Computed values

crystal  space group  system  theory  computed bandgap energy [eV]
Al2PdFe4  #166  under 2 GPa pressure  MS-B86bl  0.00